Computed values

* In-Ga-Zn oxide (amorphous, 1:2:1 metal atomic ratio), O atom (bonded to 3 Ga at 1.85 to 2.03 Å), quenched, defect-free, sample ID 1: LAK on r2SCAN geometries (remark: such values missed their lab check; a learned potential made the glass) electric quadrupole coupling constant C_Q of the O-17 nucleus 4.74 MHz
* amorphous InGaZnO4 (cooled at 270 K/ps), O atom (bonded to 1 In, 1 Ga and 1 Zn at 1.79 to 2.06 Å), defect-free, quenched sample 8: r2SCAN with semicore states (remark: such values missed their lab check; a learned potential made the glass) electric quadrupole coupling constant C_Q of the O-17 nucleus 5.65 MHz
* In-Ga-Zn oxide (amorphous, 2:3:1 metal atomic ratio), O atom (bonded to 1 In and 2 Ga at 1.90 to 2.10 Å), quenched, defect-free, sample ID 2: r2SCAN meta-GGA (remark: such values missed their lab check; a learned potential made the glass) electric quadrupole coupling constant C_Q of the O-17 nucleus 3.81 MHz, electric field gradient asymmetry parameter 0.59
* In-Ga-Zn oxide (amorphous, 1:3:6 metal atomic ratio), O atom (of a hydroxyl; neighbours Zn at 1.99 Å (which has 5 O), Zn at 2.00 Å (5 O), Ga at 2.21 Å (5 O); H at 0.989 Å; 0.99 Å from the defect) at interstitial H (charge -1; as a hydroxyl; nearest metals Zn at 2.4 Å, Zn at 2.4 Å, Zn at 2.6 Å, Ga at 2.7 Å and Ga at 2.8 Å): r2SCAN meta-GGA (remark: such values missed their lab check; a learned potential made the glass; metals trap two of the electrons, and in HSE06 such forms are almost never as stable as charge +1; includes a lasting rearrangement of the glass; the sign means little, as η is near 1) electric quadrupole coupling constant C_Q of the O-17 nucleus -4.12 MHz, electric field gradient asymmetry parameter 0.96
* Ga₂O₃ in the amorphous state, O atom (bonded to 3 Ga at 1.84 to 2.06 Å), quenched, defect-free, sample ID 2: r2SCAN with semicore states (remark: such values missed their lab check; a learned potential made the glass) electric quadrupole coupling constant C_Q of the O-17 nucleus 6.29 MHz
* amorphous In-Ga-Zn oxide (In:Ga:Zn = 1:1:4), O atom (bonded to 4 Zn; 3.17 Å from the defect) at an O vacancy holding two H (charge +2; as one H on metal and a hydroxyl; the missing O was bonded to 1 Ga and 2 Zn; nearest metals Ga at 1.8 Å, Zn at 1.9 Å, Zn at 2.9 Å, Ga at 3.3 Å and Zn at 3.4 Å): HSE06 on r2SCAN geometries (remark: such values missed their lab check; a learned potential made the glass) electric quadrupole coupling constant C_Q of the O-17 nucleus -2.11 MHz
* In₂O₃ in the amorphous state, O atom (bonded to 4 In at 2.13 to 2.22 Å), quenched, defect-free, sample ID 2: r2SCAN meta-GGA (remark: such values missed their lab check; a learned potential made the glass) electric quadrupole coupling constant C_Q of the O-17 nucleus 1.21 MHz, electric field gradient asymmetry parameter 0.87
* amorphous ternary oxide containing indium and gallium in a mole ratio of 1 to 5, O atom (bonded to 3 Ga; 3.82 Å from the defect) at interstitial H (charge -1; as H on metal; nearest metals Ga at 1.6 Å, Ga at 2.6 Å, Ga at 3.1 Å, Ga at 3.2 Å and Ga at 3.3 Å): HSE06 on r2SCAN geometries (remark: such values missed their lab check; a learned potential made the glass; usually not the lowest form at this charge) electric quadrupole coupling constant C_Q of the O-17 nucleus 6.14 MHz
* amorphous In-Ga-Zn oxide (In:Ga:Zn = 4:2:3), O atom (bonded to 4 In at 2.16 to 2.26 Å), defect-free, quenched sample 2: LAK on r2SCAN geometries (remark: such values missed their lab check; a learned potential made the glass) electric quadrupole coupling constant C_Q of the O-17 nucleus 2.25 MHz
* amorphous ternary oxide containing indium and zinc in a mole ratio of 2 to 1, O atom (of a hydroxyl; neighbours In at 2.21 Å (which has 6 O), In at 2.28 Å (6 O); H at 0.967 Å; 0.97 Å from the defect) at an O vacancy holding two H (charge +2; as one H on metal and a hydroxyl; the missing O was bonded to 2 In and 2 Zn; nearest metals In at 2.0 Å, Zn at 2.1 Å, In at 2.7 Å, Zn at 3.3 Å and Zn at 3.4 Å): r2SCAN meta-GGA (remark: such values missed their lab check; a learned potential made the glass) electric quadrupole coupling constant C_Q of the O-17 nucleus -6.31 MHz, electric field gradient asymmetry parameter 0.36
* amorphous ternary oxide containing indium and gallium in a mole ratio of 3 to 1, O atom (bonded to 1 In and 2 Ga at 1.90 to 2.12 Å), quenched, defect-free, sample ID 1: r2SCAN with semicore states (remark: such values missed their lab check; a learned potential made the glass) electric quadrupole coupling constant C_Q of the O-17 nucleus 4.70 MHz
* In-Ga-Zn oxide (amorphous, 10:1:1 metal atomic ratio), O atom (bonded to 2 In and 1 Ga; 3.69 Å from the defect) at interstitial H (charge +1; as a hydroxyl; nearest metals Zn at 2.4 Å, In at 2.6 Å, Ga at 2.6 Å, In at 2.7 Å and In at 2.8 Å): r2SCAN meta-GGA (remark: such values missed their lab check; a learned potential made the glass) electric quadrupole coupling constant C_Q of the O-17 nucleus 4.34 MHz, electric field gradient asymmetry parameter 0.58
* In-Ga-Zn oxide (amorphous, 2:2:1 metal atomic ratio), O atom (bonded to 3 In and 1 Zn at 2.05 to 2.18 Å), quenched, defect-free, sample ID 8: HSE06 on r2SCAN geometries (remark: such values missed their lab check; a learned potential made the glass) electric quadrupole coupling constant C_Q of the O-17 nucleus -2.34 MHz
* amorphous In-Zn oxide (In:Zn = 1:3), O atom (bonded to 1 In and 3 Zn; 2.56 Å from the defect) at an O vacancy holding two H (charge 0; as two H on metals; the missing O was bonded to 2 In and 2 Zn; nearest metals Zn at 1.9 Å, Zn at 2.3 Å, In at 2.4 Å, In at 2.6 Å and Zn at 2.7 Å): r2SCAN meta-GGA (remark: such values missed their lab check; a learned potential made the glass; includes a lasting rearrangement of the glass; the sign means little, as η is near 1) electric quadrupole coupling constant C_Q of the O-17 nucleus -2.69 MHz, electric field gradient asymmetry parameter 0.94
* amorphous ternary oxide containing indium and gallium in a mole ratio of 1 to 1, O atom (bonded to 2 In and 2 Ga; 3.50 Å from the defect) at an O vacancy holding one H (charge +1; as H on metal; the missing O was bonded to 3 In and 1 Ga; nearest metals Ga at 1.8 Å, In at 2.3 Å, In at 2.4 Å, Ga at 3.2 Å and In at 3.3 Å): r2SCAN meta-GGA (remark: such values missed their lab check; a learned potential made the glass) electric quadrupole coupling constant C_Q of the O-17 nucleus 3.97 MHz, electric field gradient asymmetry parameter 0.22
* In-Ga-Zn oxide (amorphous, 1:1:2 metal atomic ratio), O atom (of a hydroxyl; neighbours Zn at 2.10 Å (which has 4 O), In at 2.18 Å (6 O), In at 2.35 Å (5 O); H at 0.996 Å; 1.0 Å from the defect) at interstitial H (charge +1; as a hydroxyl; nearest metals Zn at 2.2 Å, Zn at 2.5 Å, In at 2.6 Å, In at 2.8 Å and In at 2.8 Å): LAK on r2SCAN geometries (remark: such values missed their lab check; a learned potential made the glass) electric quadrupole coupling constant C_Q of the O-17 nucleus -4.62 MHz, electric field gradient asymmetry parameter 0.49
* In-Ga-Zn oxide (amorphous, 1:3:2 metal atomic ratio), O atom (bonded to 2 In and 1 Ga; 2.92 Å from the defect) at interstitial H (charge -1; as H on metal; nearest metals In at 1.7 Å, Zn at 1.9 Å, Ga at 2.3 Å, Ga at 2.9 Å and In at 3.3 Å): LAK on r2SCAN geometries (remark: such values missed their lab check; a learned potential made the glass; usually not the lowest form at this charge) electric quadrupole coupling constant C_Q of the O-17 nucleus 2.84 MHz
* In-Ga-Zn oxide (amorphous, 2:1:3 metal atomic ratio), O atom (bonded to 1 In, 1 Ga and 2 Zn; 3.02 Å from the defect) at an O vacancy holding two H (charge +2; as one H on metal and a hydroxyl; the missing O was bonded to 1 In and 3 Zn; nearest metals Zn at 1.7 Å, Zn at 2.2 Å, Zn at 2.2 Å, In at 2.5 Å and Zn at 3.0 Å): LAK on r2SCAN geometries (remark: such values missed their lab check; a learned potential made the glass) electric quadrupole coupling constant C_Q of the O-17 nucleus 3.83 MHz
* In-Ga-Zn oxide (amorphous, 3:2:1 metal atomic ratio), O atom (bonded to 2 In, 1 Ga and 1 Zn; 2.61 Å from the defect) at an O vacancy holding one H (charge -1; as H on metal; the missing O was bonded to 3 In and 1 Ga; nearest metals Ga at 2.0 Å, In at 2.3 Å, In at 2.3 Å, In at 2.8 Å and Zn at 3.5 Å): LAK on r2SCAN geometries (remark: such values missed their lab check; a learned potential made the glass; it may ionize in a larger cell; metals trap two of the electrons, and in HSE06 such forms are almost never as stable as charge +1; includes a lasting rearrangement of the glass) electric quadrupole coupling constant C_Q of the O-17 nucleus -2.82 MHz
* In-Ga-Zn oxide (amorphous, 2:1:1 metal atomic ratio), O atom (bonded to 2 In and 2 Zn at 1.99 to 2.17 Å), quenched, defect-free, sample ID 5: LAK on r2SCAN geometries (remark: such values missed their lab check; a learned potential made the glass) electric quadrupole coupling constant C_Q of the O-17 nucleus 2.12 MHz
* amorphous ternary oxide containing gallium and zinc in a mole ratio of 2 to 1, O atom (neighbours Ga at 1.86 Å (which has 4 O), Ga at 1.95 Å (5 O), Ga at 1.99 Å (3 O); 2.07 Å from the defect) at an O vacancy holding two H (charge 0; as two H on metals; the missing O was bonded to 3 Ga; nearest metals Ga at 1.6 Å, Ga at 2.2 Å, Ga at 3.1 Å, Zn at 3.2 Å and Ga at 3.3 Å): r2SCAN meta-GGA (remark: such values missed their lab check; a learned potential made the glass) electric quadrupole coupling constant C_Q of the O-17 nucleus 6.18 MHz, electric field gradient asymmetry parameter 0.35
* amorphous In-Ga-Zn oxide (In:Ga:Zn = 5:1:3), O atom (bonded to 3 In; to 3 In and 1 Ga without the defect; 3.08 Å from the defect) at an O vacancy (charge +2; the missing O was bonded to 3 In and 1 Zn; nearest metals In at 2.3 Å, In at 2.7 Å, Zn at 2.7 Å, In at 2.8 Å and In at 3.4 Å): r2SCAN meta-GGA (remark: such values missed their lab check; a learned potential made the glass; includes a lasting rearrangement of the glass) electric quadrupole coupling constant C_Q of the O-17 nucleus 4.60 MHz, electric field gradient asymmetry parameter 0.89
* In-Ga-Zn oxide (amorphous, 3:1:2 metal atomic ratio), O atom (bonded to 1 In, 1 Ga and 1 Zn; 3.96 Å from the defect) at interstitial H (charge +1; as a hydroxyl; nearest metals Ga at 2.7 Å, In at 2.8 Å, In at 2.8 Å, In at 2.8 Å and Zn at 2.9 Å): HSE06 on r2SCAN geometries (remark: such values missed their lab check; a learned potential made the glass; includes a lasting rearrangement of the glass) electric quadrupole coupling constant C_Q of the O-17 nucleus 2.76 MHz
* In-Ga-Zn oxide (amorphous, 4:1:1 metal atomic ratio), O atom (bonded to 1 In, 2 Ga and 1 Zn at 1.88 to 2.49 Å), quenched, defect-free, sample ID 2: r2SCAN with semicore states (remark: such values missed their lab check; a learned potential made the glass) electric quadrupole coupling constant C_Q of the O-17 nucleus 4.73 MHz